diffusion of the pair of substitutional Co and a vacancy on Al sites in bulk CsCl-type IrAl by RPBE (remark: not checked against measurements; its electronic state is unsure) -> activation barrier for migration 2.58 eV
amorphous phase of La$_{2}$O$_{3}$, one He atom, guest stationary in the most stable position of one cell, its centre 2.63 Å from the nearest atom of the empty glass, nearest guest–host pair He–O at 2.67 Å by r2SCAN+rVV10 (remark: a learned potential made the glass; a structure isn't fully relaxed) -> highest harmonic frequency from the guest-only partial Hessian 230 cm^-1, 2nd highest harmonic frequency of the guest (host atoms fixed) 200 cm^-1, guest harm. vib. freq. (3rd highest, glass fixed) 170 cm^-1
amorphous In-Ga-Zn-O (In:Ga:Zn = 4:1:1), O atom (bonded to 2 In and 2 Ga; 2.93 Å from the defect) at an O vacancy with one H 2.6 Å away (charge -1; as H on metal; the missing O was bonded to 3 In and 1 Zn; the metals nearest to the vacant site are Ga at 1.7 Å, In at 1.7 Å, In at 2.5 Å, In at 2.9 Å and Zn at 3.2 Å) by HSE06 on r2SCAN geometries (remark: such values missed their lab check; a learned potential made the glass; metals trap two of the electrons, and in HSE06 such forms are almost never as stable as charge +1) -> nuclear quadrupole coupling constant C_Q of ¹⁷O 3.38 MHz
N dangling bond backed by three Ga, with the N replaced by Se, near the Si$_{3}$N$_{4}$/polar Al$_{0.25}$Ga$_{0.75}$N interfaces, in the Al$_{0.25}$Ga$_{0.75}$N, 1.0 Å away from interface 2 with Si$_{3}$N$_{4}$, nitrogen face (000$\bar{1}$) by r2SCAN (remark: one site in one model; not checked against measurements) -> passivation reaction energy (negative if exothermic) exchanging atoms with trigonal Se and N2 molecules (Fermi level at mid-gap of Al0.25Ga0.75N) -0.15 eV
4H-silicon carbide [P6$_{3}$mc], P$_{Si}$-C$_{Si}$ pair, 4H polytype, charge -1, C1 symmetry, atom: the defect's C, with 3 C as neighbours by r2SCAN (remark: further local modes may be missing) -> highest local vibrational mode (LVM) frequency with only this atom allowed to move 757 cm^-1, Einstein-oscillator wavenumber ν̃_E for one atom vibrating along its second-stiffest axis in an otherwise rigid lattice 741 cm^-1, Einstein wavenumber along the softest principal axis (all other atoms fixed) 475 cm^-1
In$_{2}$O$_{3}$ (amorphous), O atom (bonded to 3 In; 3.00 Å from the defect) at interstitial H (charge +1; as a hydroxyl; nearest metals In at 2.4 Å, In at 2.4 Å, In at 2.5 Å, In at 2.7 Å and In at 3.5 Å) by r2SCAN (remark: not checked against measurements; a learned potential made the glass; the structure isn't a minimum in HSE06; without the cell's charged background, about 0.2 eV higher per unit of positive charge; with the core hole its sign may differ) -> O 1s XPS binding energy shift (initial-state approximation) referenced to the mean of all O sites in the defect-free film -0.07 eV, change in the atom's initial-state O 1s binding energy on introducing the defect 0.05 eV
the reaction NiCp(NO)* → Ni(Cp)* + NO* on Ni/Si-terminated NiSi(111) precovered with 7.8 Ni per nm², 1.16 nm² cell by harmonic transition-state theory on r2SCAN+rVV10//rev-vdW-DF2 (remark: the same calculation in rev-vdW-DF2 missed its lab check on clean surfaces' barriers; may be too fast, as any rise to the separated fragments isn't counted) -> log10 of the forward rate coefficient in s⁻¹ at 200 °C 7.0, log10 of the forward rate coefficient in s⁻¹ at 300 °C 7.9, log10 of the forward rate coefficient in s⁻¹ at 400 °C 8.6, log10 of the reactive sticking coefficient at 300 °C 0.0
Al(CH$_{3}$)$_{2}$* fragmentation step giving Al(CH$_{3}$)* + CH$_{3}$* on a RuAl(110) slab with an Al/Ru mixed termination by r2SCAN+rVV10//rev-vdW-DF2 (remark: the same calculation in rev-vdW-DF2 missed its lab check; no saddle, as the path falls straight to the products; the slab's lower magnetic state isn't used) -> top of the proposed energy profile, referenced to the adsorbed reactant 0.00 eV
zincite (zinc oxide), Tc dopant on a Zn site, charge +2, spin 1/2, about Cs symmetry, nucleus: Tc with 5 O at 1.84 to 2.15 Å, part of the defect and with the most spin by HSE06 (remark: the ground state is unsure) -> N↑ − N↓ in the atom's Voronoi cell 0.816 electrons, N$_{s}$↑ − N$_{s}$↓ in the atom's PAW sphere 0.004 electrons, integrated d spin density inside the atomic PAW sphere 0.775 electrons, f-projected spin magnetization within the atom's PAW sphere 0.001 electrons
pristine AlN(10$\bar{1}$0), surface Al atom (bonded to 3 N, and to As of the adsorbate; 0.1 Å below the adsorbate-free surface's top heavy atom) beside intact adsorbed AsH3, adsorbate coverage of 1.08 per nm² by HSE06 ΔSCF on r2SCAN+rVV10 geometries (remark: its lab check passed, but had no case like this; its calibration, in a metal, may not carry over; at best metastable, as a reacted form is lower) -> Al 2p3/2 binding energy (referenced to the vacuum level of the adsorbate-free surface, calibrated to one measured line) 77.89 eV
bare Ir(111), ordered monolayer of the carboxylic acid C12H24O3 (R-COOH → RCOO* + ½ H2, R = 11-hydroxyundecyl) by r2SCAN+rVV10 on rev-vdW-DF2 geometries (remark: this kind of calculation missed its lab check) -> grafting density giving the lowest per-molecule energy (of 3.93, 4.49 and 5.24) 4.49 molecules/nm²
cubic boron arsenide [F$\bar{4}$3m], Li$_{B}$ by DD-RSH-CAM -> shortest Li–B bond length, q = +1 2.18 angstrom, off-center displacement of Li (charge state +1) 1.82 angstrom, shortest Li–B bond length, q = 0 2.19 angstrom, off-center displacement of Li (charge state 0) 1.78 angstrom, shortest Li–As bond length, q = -1 2.16 angstrom, off-center displacement of Li (charge state -1) 0.04 angstrom
superlattice of alternating (111) layers of rock-salt MgO and ZnO, 2:2 cation layers per repeat, no external stress by PBEsol (remark: not checked against measurements) -> ΔE vs. 0.5 rocksalt MgO + 0.5 wurtzite ZnO 109.6 meV per formula unit
Zn- and W-codoped o-Hf$_{0.5}$Zr$_{0.5}$O$_{2}$ (Pca2₁), Zn at 6.25% and W at 6.25% of the cation sublattice, stress-free cell, one SQS of composition Hf$_{14}$Zr$_{14}$Zn$_{2}$W$_{2}$O$_{64}$, uniform +P to -P reversal, polar ↔ spacer layers by PBEsol (remark: the same calculation in r2SCAN+rVV10 missed its lab check; another path to the same state is lower; real films switch at far lower fields) -> intrinsic coercive field from the maximum slope of the switching path, forward 12.9 MV/cm, intrinsic coercive field from the maximum slope of the switching path, backward 11.4 MV/cm
gallium nitride, Va$_{N}$-Ge$_{Ga}$ pair, net spin moment: 1 μB for charge +1, 0 μB for charge 0 by HSE06 + one-dimensional multiphonon theory (remark: other routes probably dominate; such values missed their lab check badly, and real capture can be far faster) -> direct non-radiative multiphonon capture cross-section for electrons at 300 K, defect initially in charge state +1 6.7e-15 cm², direct non-radiative multiphonon capture cross-section for electrons at 150 K, defect initially in charge state +1 1.3e-14 cm², direct non-radiative multiphonon capture cross-section for electrons at 450 K, defect initially in charge state +1 4.3e-15 cm², electron trapping coefficient at 300 K via direct multiphonon emission, trap charge state +1 prior to capture 1.7e-07 cm³/s, local Arrhenius activation energy of the electron-capture cross-section σ$_{n}$ at about 300 K, trap charge +1 before capture -0.03 eV
SiH$_{4}$* dissociation into SiH$_{3}$* and H* on the Si-terminated (112) surface of tetragonal WSi$_{2}$ with 14.5 preadsorbed O atoms per nm², 1.24 nm² surface supercell by RPBE//rev-vdW-DF2 (remark: the surface itself rearranges; the layer rearranges into a lower form than its reference; the layer has a lower arrangement that the search missed; the barrier may be too high, as the path starts above the reactants' lowest state; the layer rearranges into a higher form than its reference, and a lower one may exist; may include a further rebuilding of the surface) -> E$_{a}$,rev (from separately adsorbed products) 2.36 eV
bare ZrN(100), ordered monolayer of the phosphonic acid C6H7O3P (R-PO(OH)2 → RPO3H* + ½ H2, R = phenyl), 3.82 molecules per nm², 2 per cell by r2SCAN+rVV10 on rev-vdW-DF2 geometries (remark: this kind of calculation missed its lab check; such changes were mostly too negative) -> work function change upon coating 0.11 eV
amorphous In-Ga-Zn-O (In:Ga:Zn = 2:3:1), In atom (neighbours O at 2.09, 2.12, 2.15, 2.18, 2.32 and 2.36 Å; nearest metal In at 2.99 Å; 4.01 Å from the defect) at an O vacancy with one H 3.0 Å away (charge 0; as H on metal; the missing O was bonded to 2 In, 1 Ga and 1 Zn; the metals nearest to the vacant site are In at 1.9 Å, In at 2.0 Å, In at 2.6 Å, In at 2.9 Å and In at 3.4 Å) by LAK on r2SCAN geometries (remark: a learned potential made the glass; the structure isn't a minimum in HSE06; this form is never the stable one in HSE06) -> N$_{s}$↑ − N$_{s}$↓ in the atom's PAW sphere 0.002 electrons, p component of the local spin magnetization in the PAW sphere 0.000 electrons, d contribution to the atomic spin moment inside the PAW sphere 0.000 electrons
Si diffusion along the Σ3 (110) twist grain boundary in bcc Mo by PBEsol (remark: the same calculation in r2SCAN missed its lab check) -> segregation energy relative to the most stable site in bulk Mo (negative = favourable) -0.10 eV
Si(100)-2×1 surface saturated with H–Si–Si–OH dimers, all oriented the same way within a row, O atom (in C4H12O4Ti; bonded to C and Ti, and to Si of the surface) of reacted Ti(OMe)4 (turned into C4H13O5Ti (with OH from the slab, on Si)), adsorbate coverage of 0.85 per nm² by r2SCAN ΔSCF on r2SCAN+rVV10 geometries (remark: not checked against measurements; the surface is metastable, as it has a lower form; other products may be lower) -> core-level O 1s binding-energy shift (relative to O bonded to C and Ti in gaseous Ti(OMe)4) 0.13 eV, initial-state part of the O 1s shift (relative to O bonded to C and Ti in gaseous Ti(OMe)4) 1.54 eV, final-state (screening) part of the O 1s shift (relative to O bonded to C and Ti in gaseous Ti(OMe)4) -1.41 eV
single Ag atom adsorbed on Cu(100) at a biaxial strain of −3% by r2SCAN+rVV10 (remark: this method missed its lab check on metal adatoms) -> E$_{ads}$ (vs. isolated atom, negative = bound) -2.842 eV
zinc-blende boron nitride, Ta$_{B}$, neutral charge state, spin magnetic moment 2 μ$_{B}$ by HSE06 (partly with r2SCAN force constants) + T-matrix (remark: not checked against measurements; leaves out scattering by the defect's spin or reorientation; the force constants are rough) -> lowest phonon scattering resonance frequency (sharp or broad) from phase-shift analysis 2.5 THz
α-cristobalite SiO2(101) with 4.9 single silanols per nm², reaction O-Ni(C5H5)* + HCOOH → O-Ni(O2CH)* + CpH (co-reactant's ligand exchange; following O-H* + NiCp2 → O-Ni(C5H5)* + CpH; the grafted Ni is bonded to one O of the surface), 1.63 nm² cell by RPBE//r2SCAN+rVV10 (remark: r2SCAN+rVV10 missed its lab check on barriers; a barrierless path may exist; a higher saddle may lie on the way; a spin crossing wasn't calculated; the path ends above the lowest product, and the step's own rise may be far lower) -> overall activation energy, largest rise from any state to a later one, with desorption included 0.86 eV
amorphous In-Ga-Zn oxide (In:Ga:Zn = 2:1:2), O atom (bonded to 2 In and 1 Ga; to 1 In, 1 Ga and 2 Zn without the defect; 2.87 Å from the defect) at an O vacancy (charge +2; the missing O was bonded to 2 In, 1 Ga and 1 Zn; nearest metals Ga at 1.6 Å, Zn at 2.1 Å, In at 2.6 Å, In at 2.8 Å and Zn at 3.4 Å) by HSE06 on r2SCAN geometries (remark: such values missed their lab check; a learned potential made the glass) -> nuclear quadrupole coupling constant C_Q of ¹⁷O 5.50 MHz